{"compound": "Al7Cu", "space_group": "P1", "system": "neutral vacant Al site (next to 8 Al and 4 Cu), Al-rich case, periodic cell with 32 atoms", "method": "DFT-LDA", "remark": "doubtful: it includes the strain energy of another functional's geometry", "E_f [eV]": 0.65}
{"compound": "NiSiTa", "space_group": "Pnma", "system": "(1 0 0) face, 12.3 Å thick film", "method": "MACE-MPA-0 (machine-learned potential)", "E_surf [J m⁻²]": 2.98}